Computed values

## BaLaZnNbO$_6$ [P1], uniaxially strained by -3% along [001], zero transverse strain
PBEsol results
mean distance to the nearest neighbour: 2.082 Å
shortest distance from Ba to its first shell of neighbours: 2.588 Å
longest distance from Ba to its first shell of neighbours: 3.112 Å

## CoAu2Al2 [I4/mmm], on the lattice of CoCu2Al2
PBEsol results
mean distance to the nearest neighbour: 2.579 Å
mean distance from the Au site to its 12 nearest neighbours: 2.620 Å

## In$_2$PbFeCl$_6$ [R$\bar{3}$], uniaxially strained by -2.4% along [11$\bar{2}$0], zero transverse strain
PBEsol results
mean distance to the nearest neighbour: 2.587 Å
shortest distance from In to its first shell of neighbours: 3.098 Å
longest distance from In to its first shell of neighbours: 3.226 Å

## GaBNSb [Cmm2], lattice parameters set to GaBNAs values
rVV10 results
mean distance to the nearest neighbour: 1.673 Å
mean distance from the Sb site to its 2 nearest neighbours: 2.052 Å

## Cs$_2$ZnCl$_3$F$_2$ [Amm2], uniaxially strained by +1% along [010], zero transverse strain
r2SCAN results
mean distance to the nearest neighbour: 2.400 Å
shortest distance from Zn to its first shell of neighbours: 1.934 Å
longest distance from Zn to its first shell of neighbours: 2.391 Å

## NaGaAsH [P6$_3$mc], lattice parameters set to NaGaPH values
r2SCAN results
mean distance to the nearest neighbour: 1.996 Å
mean distance from the As site to its 3 nearest neighbours: 2.398 Å

## orthorhombic WP, uniaxially strained by +1.5% along [010], zero transverse strain
r2SCAN results
mean distance to the nearest neighbour: 2.462 Å
shortest distance from W to its first shell of neighbours: 2.462 Å
longest distance from W to its first shell of neighbours: 2.567 Å

## YNiAl$_4$Sn$_2$ [R$\bar{3}$m], lattice parameters set to YNiAl$_4$Ge$_2$ values
r2SCAN results
mean distance to the nearest neighbour: 2.472 Å
mean distance from the Sn site to its 7 nearest neighbours: 2.772 Å

## BaSr$_3$Pb$_4$Bi$_4$S$_2$ [Amm2], lattice parameters set to BaSr$_3$Ca$_4$Bi$_4$S$_2$ values
r2SCAN results
mean distance to the nearest neighbour: 2.970 Å
mean distance from the Pb site to its 2 nearest neighbours: 2.637 Å

## Ru2IrO6 [P-3m1], +1.6% biaxial strain in the (0001) plane, other dimensions held
r2SCAN results
mean distance to the nearest neighbour: 2.077 Å
shortest distance from Ru to its first shell of neighbours: 2.074 Å
longest distance from Ru to its first shell of neighbours: 2.138 Å

## BaPtN [P42/mmc], +2.25% shear strain between [100] and [001]
r2SCAN results
mean distance to the nearest neighbour: 2.234 Å
shortest distance from N to its first shell of neighbours: 1.931 Å
longest distance from N to its first shell of neighbours: 1.931 Å

## PbRuO$_3$ [P6$_3$/mmc], lattice parameters set to BaRuO$_3$ values
r2SCAN results
mean distance to the nearest neighbour: 2.128 Å
mean distance from the Pb site to its 12 nearest neighbours: 2.878 Å

## WRu$_2$Ni$_3$Al$_4$ [P4mm], uniaxially strained by +3% along [110], zero transverse strain
r2SCAN results
mean distance to the nearest neighbour: 2.518 Å
shortest distance from Ni to its first shell of neighbours: 2.472 Å
longest distance from Ni to its first shell of neighbours: 2.974 Å

## ε-Ag$_3$Sn, +2% equibiaxial strain in (100), other strain components zero
r2SCAN results
mean distance to the nearest neighbour: 2.974 Å
shortest distance from Sn to its first shell of neighbours: 2.991 Å
longest distance from Sn to its first shell of neighbours: 3.088 Å

## monoclinic Ac4SiGeI4 [P2/m, No. 10], under biaxial strain of +2.4% in the (001) plane, other dimensions fixed
rev-vdW-DF2 results
mean distance to the nearest neighbour: 3.304 Å
shortest distance from Ac to its first shell of neighbours: 3.217 Å
longest distance from Ac to its first shell of neighbours: 3.435 Å

## HgSnSTe [P4/mmm], lattice parameters set to PbSnSTe values
r2SCAN results
mean distance to the nearest neighbour: 3.093 Å
mean distance from the Hg site to its 6 nearest neighbours: 3.103 Å

## Mo$_3$VS$_2$Se$_6$ [P3m1], lattice parameters set to Hf$_3$VS$_2$Se$_6$ values
rev-vdW-DF2 results
mean distance to the nearest neighbour: 2.556 Å
mean distance from the Mo site to its 6 nearest neighbours: 2.591 Å

## Ba3Ga2Ge2 [Immm], on the lattice of Ba3Al2Ge2
PBEsol results
mean distance to the nearest neighbour: 2.937 Å
mean distance from the Ga site to its 3 nearest neighbours: 2.546 Å

## ScMn$_2$Al$_4$ [I4/mmm]
r2SCAN results
remark: doubtful: two programs disagree under PBEsol
mean distance to the nearest neighbour: 2.606 Å

## C$_6$N$_6$O$_3$ [P2$_1$], +2.25% equibiaxial strain in (001), other strain components zero
r2SCAN+D3(BJ) results
mean distance to the nearest neighbour: 1.257 Å
shortest distance from O to its first shell of neighbours: 1.191 Å
longest distance from O to its first shell of neighbours: 1.384 Å

## Ba$_2$Ca$_2$AsBiS [I4mm], lattice parameters set to Ba$_2$Ca$_2$SbBiS values
HSE06 results
mean distance to the nearest neighbour: 3.030 Å
mean distance from the As site to its 9 nearest neighbours: 3.608 Å

## Zr$_7$Mn$_2$ [C2/m], lattice parameters set to Ti$_7$Mn$_2$ values
r2SCAN results
mean distance to the nearest neighbour: 2.575 Å
mean distance from the Zr site to its first shell of neighbours: 2.875 Å

## Ni$_4$Cu$_3$ [I4/mmm], +1.5% equibiaxial strain in (001), other strain components zero
r2SCAN results
mean distance to the nearest neighbour: 2.472 Å
shortest distance from Cu to its first shell of neighbours: 2.519 Å
longest distance from Cu to its first shell of neighbours: 2.559 Å

## NbS$_2$ [P6$_3$/mmc], uniaxially strained by -3% along [11$\bar{2}$0], zero transverse strain
r2SCAN+D3(BJ) results
mean distance to the nearest neighbour: 2.456 Å
shortest distance from S to its first shell of neighbours: 2.454 Å
longest distance from S to its first shell of neighbours: 2.473 Å

## Ti$_2$Co$_4$NiIr [P4/mmm], lattice parameters set to Ti$_2$Co$_4$IrPt values
r2SCAN results
remark: doubtful
mean distance to the nearest neighbour: 2.561 Å
mean distance from the Ni site to its 12 nearest neighbours: 2.566 Å

## Sr$_2$Mg$_2$SiSn [P2$_1$/m], lattice parameters set to Sr$_2$Mg$_2$SiGe values
r2SCAN results
mean distance to the nearest neighbour: 2.951 Å
mean distance from the Sn site to its 4 nearest neighbours: 2.888 Å

## SiO$_2$ [I4$_1$/amd], uniaxially strained by +1% along [100], zero transverse strain
r2SCAN results
mean distance to the nearest neighbour: 1.614 Å
shortest distance from O to its first shell of neighbours: 1.608 Å
longest distance from O to its first shell of neighbours: 1.625 Å

## BaCd2Al [Cmcm], on the lattice of BaZn2Al
PBEsol results
mean distance to the nearest neighbour: 2.806 Å
mean distance from the Cd site to its 4 nearest neighbours: 2.712 Å

## NbSn$_2$S$_5$Se [P3m1], uniaxially strained by -2.25% along [11$\bar{2}$0], zero transverse strain
r2SCAN+rVV10 results
mean distance to the nearest neighbour: 2.535 Å
shortest distance from S to its first shell of neighbours: 2.495 Å
longest distance from S to its first shell of neighbours: 2.559 Å

## Ta$_5$Ru [Cmmm], +1.5% [010]/[100] shear strain
r2SCAN results
mean distance to the nearest neighbour: 2.765 Å
shortest distance from Ta to its first shell of neighbours: 2.755 Å
longest distance from Ta to its first shell of neighbours: 3.332 Å

## Co$_3$CuNi$_4$ [Cm], +3% equibiaxial strain in (001), other strain components zero
r2SCAN results
mean distance to the nearest neighbour: 2.474 Å
shortest distance from Co to its first shell of neighbours: 2.428 Å
longest distance from Co to its first shell of neighbours: 2.578 Å

## Sc$_3$InGaN$_5$ [Imm2], -4.5% equibiaxial strain in (001), other strain components zero
HSE06 results
mean distance to the nearest neighbour: 2.136 Å
shortest distance from Ga to its first shell of neighbours: 2.087 Å
longest distance from Ga to its first shell of neighbours: 2.158 Å